First-principles data

crystal; space group; measured; theory; result
(021)-oriented orthorhombic CrSc₂₂GdTe₁₂S₂₄ surface; Pmm2; -; r2SCAN+rVV10; E_surf 0.5 J/m^2
orthorhombic AgGaS₂ (silver gallium sulfide); Pna2₁; AgGaS2 (chalcopyrite, I-42d): density 4.7 g/cm³ (298 K); r2SCAN+rVV10; "density 4.72 g/cm^3; decomposition energy ΔEd (compound minus competing phases) -58 meV/atom; cohesive energy (E_coh) 3.71 eV atom⁻¹"